{"formula": "conversion of adsorbed CHCHCHCHCH and adsorbed oxygen into adsorbed CHCHCHCHC and adsorbed OH on Ru(10-11)", "xc": "rev-vdW-DF2", "r(C···H) of the scissile bond in the transition structure [angstrom]": 1.30, "d_TS(H-O), forming bond [angstrom]": 1.39, "ν‡ (magnitude of the imaginary frequency, fixed slab) [cm^-1]": 1283, "net QTAIM charge on the adsorbate in the transition state [e]": -1.49, "zero-point vibrational energy correction to the forward reaction barrier [eV]": -0.10}
{"formula": "amorphous InGaZnO4 generated with a cooling rate of 3 K/ps", "case": "O atom (bonded to 1 In, 1 Ga and 1 Zn; 3.51 Å from the defect) at interstitial H (charge -1; as H on metal; nearest metals Zn at 1.6 Å, Zn at 1.8 Å, Ga at 3.0 Å, Zn at 3.4 Å and Zn at 3.4 Å)", "xc": "LAK on r2SCAN geometries", "remark": "such values missed their lab check; a learned potential made the glass; usually not the lowest form at this charge; includes a lasting rearrangement of the glass", "¹⁷O NMR quadrupolar coupling parameter C_Q [MHz]": 3.31}
{"formula": "amorphous-phase In2O3", "case": "O atom (bonded to 3 In; to 4 In without the defect; 2.95 Å from the defect) at interstitial H (charge -1; as H on metal; nearest metals In at 1.9 Å, In at 2.0 Å, In at 2.8 Å, In at 2.8 Å and In at 3.1 Å)", "xc": "LAK on r2SCAN geometries", "remark": "such values missed their lab check; a learned potential made the glass; usually not the lowest form at this charge; includes a lasting rearrangement of the glass", "¹⁷O NMR quadrupolar coupling parameter C_Q [MHz]": 3.30}
{"formula": "amorphous Al2O3 with 7.2 OH per nm²", "case": "reaction O-H* + InCp → O-In* + CpH (InCp = (cyclopentadienyl)indium), 1.11 nm² cell", "xc": "rev-vdW-DF2//r2SCAN+rVV10", "remark": "not checked against measurements; one patch of a glass that a learned potential made; the slab has a lower form", "ΔE, separated reactants → adsorbed products [eV]": -0.73, "energy of the separated products relative to the separated reactants [eV]": -0.32, "energy cost of desorbing the volatile by-product [eV]": 0.40}
{"formula": "molybdenum", "sg": "Im-3m", "case": "Ti-O pair (Ti on Mo's site and interstitial O), supercell with 108 lattice sites", "xc": "RPBE on rescaled r2SCAN geometries", "remark": "not checked against measurements", "binding energy (most stable structure identified, positive for attraction and negative for repulsion) [eV]": 0.765}
{"formula": "a-SiO2 slab with 4.1 surface OH per nm²", "case": "reaction O-H* + Hf(NMe2)4 → O-Hf(NMe2)3* + HNMe2 (Hf(NMe2)4 = tetrakis(dimethylamido)hafnium) at a full inhibitor layer of butylphosphonic acid (bound by BuPO3H2 + OH* → PC4H10O3* + H2O; 3.4 per nm²), less one molecule per cell,, 1.45 nm² periodic slab model", "xc": "optB88-vdW//r2SCAN+rVV10", "remark": "not checked against measurements; one patch of a glass that a learned potential made; the separated products may be too high; the slab has a lower form", "energy of the separated products relative to the separated reactants [eV]": -1.20}
{"formula": "two-atom system of uncharged Be and Cr in free space", "case": "lowest-energy state found, with respect to the isolated atoms", "xc": "scalar-relativistic CCSD(T)", "remark": "not checked against measurements", "interaction energy at a separation of 1.3 Å [eV]": 6.990, "interaction energy at a separation of 1.4 Å [eV]": 5.044, "interaction energy at a separation of 1.5 Å [eV]": 3.662, "interaction energy at a separation of 1.6 Å [eV]": 2.632, "interaction energy at a separation of 1.8 Å [eV]": 0.825, "interaction energy at a separation of 2 Å [eV]": -0.057}
{"formula": "elemental silicon", "case": "Y_i, charge 0, spin 3/2, about Td symmetry, nucleus: Si with 4 Si at 2.30 to 2.50 Å and 1 Y at 2.57 Å, 2.57 Å from the atom with the most spin, mean of 4 alike", "xc": "PBEsol on HSE06 geometries", "remark": "the ground state is unsure; probably depends on the cell's size; the isotropic part lacks core polarization", "Fermi-contact hyperfine coupling a for silicon-29 [MHz]": -24.0, "axial component b of the ²⁹Si hyperfine tensor (A∥ = a + 2b) [MHz]": -0.44}
{"formula": "monoclinic hafnium dioxide", "case": "F_O, on O bonded to 3 Hf at 2.08 Å on average, magnetization 0 μB per cell at charge +1 and 1 μB per cell at charge 0", "xc": "DD-r2SCAN + one-dimensional multiphonon theory with HSE06 coupling", "remark": "from an extrapolated curve; near or past the s-wave limit, so it only shows fast capture; such values missed their lab check badly, and real capture can be far faster", "electron capture cross-section σ_n at 300 K via direct multiphonon emission, defect charge q = +1 before capture [cm²]": 5.7e-13}
{"formula": "Si-substituted Pca2₁ HfO2, 6.25% of cation sites", "case": "(001) growth plane, 0% biaxial strain, disorder represented by a single quasi-random Hf30Si2O64 supercell", "xc": "r2SCAN+rVV10", "average Bader charge per Si atom [e]": 3.30, "average Bader charge per Hf atom [e]": 2.73, "average Bader charge per O atom [e]": -1.38}
{"formula": "gas-phase DEA pathway from YH2(NH2) to the fragment anion NH2⁻ and its neutral counterpart YH2", "xc": "B2GP-PLYP-D3(BJ)//ωB97X-D3(BJ)", "remark": "not checked against measurements", "thermochemical threshold at 0 K [eV]": 3.71}
{"formula": "Cu", "sg": "Fm-3m", "case": "Ru on Cu's site at the 1/2⟨110⟩ edge dislocation, Burgers vector 1/2⟨110⟩, line along ⟨112⟩, glide plane (111), one defect per 8.7 Å of line", "xc": "DFT-PBEsol", "distance between Ru and its closest neighboring atom at the core [angstrom]": 2.48, "q_Löwdin(Ru) at the dislocation core [e]": -0.48, "distance r from the core center, most stable site [angstrom]": 4.3, "ΔV/V (Voronoi) of its most favorable site in the clean core [%]": 5.9}
{"formula": "near-interface Sn_In plus H in an a-HfO2/a-In3GaZn2O8 stack", "case": "1.5 Å deep in a-In3GaZn2O8, measured from interface 1", "xc": "HISS", "remark": "one site in one model; one charge is only metastable; the same calculation in HSE06 missed its lab check", "E(+2/+1) − E_V, with E_V of amorphous In3GaZn2O8 [eV]": 3.25}
{"formula": "Ce-substituted Pca2₁ HfO2, 12.5% of cation sites", "case": "(111) thin film under +2% epitaxial strain, equal biaxial, one Hf28Ce4O64 SQS supercell, single-domain, Cartesian 1 along the longest lattice vector of the polar cell, 3 along +P with fluorite as the zero of polarization", "xc": "DFT-r2SCAN", "remark": "not checked against measurements", "second-order elastic constant C44 [GPa]": 82, "second-order elastic constant C55 [GPa]": 54, "second-order elastic constant C66 [GPa]": 98}
{"formula": "one nickel atom on a suspended hexagonal BN single layer with a four-atom nanopore centred on a missing N site, its three neighbours also missing", "xc": "RPBE on r2SCAN+rVV10 geometries", "remark": "the same calculation in r2SCAN+rVV10 missed its lab check", "−ΔE_ads at the most stable site, relative to the free atom [eV]": 5.07, "penetration transition-state energy vs. free atom [eV]": -4.98, "ΔE at the most stable site, relative to an adatom on the defect-free sheet [eV]": -4.64, "energy at the top of the pass-through path measured from the adatom state on the pristine monolayer [eV]": -4.55}
{"formula": "4H-carborundum", "case": "Ga_C, polytype 4H, site C_h, q = -1, N_def = 1E20 cm^-3, carrier scattering excluded", "xc": "HSE06 (partly with r2SCAN force constants) + T-matrix and Boltzmann transport", "remark": "the same calculation in r2SCAN missed its lab check on dopants that give free carriers; the defect's scattering is probably a little low", "average phonon-defect scattering rate at 2 THz due to force-constant changes only [ns⁻¹]": 0.15, "average phonon-defect scattering rate at 3 THz due to force-constant changes only [ns⁻¹]": 0.79, "average phonon-defect scattering rate at 4 THz due to force-constant changes only [ns⁻¹]": 2.7, "average phonon-defect scattering rate at 6 THz due to force-constant changes only [ns⁻¹]": 23, "average phonon-defect scattering rate at 8 THz due to force-constant changes only [ns⁻¹]": 180, "average phonon-defect scattering rate at 12 THz due to force-constant changes only [ns⁻¹]": 100}